DFT results

When monoclinic Ca5SnBr12 (No. 12) is calculated with r2SCAN+rVV10, the mean Bader basin volume (Ca) is 13.8 Å³, the mean Bader basin volume (Sn) is 23.3 Å³ and the mean Bader basin volume (Br) is 40.6 Å³.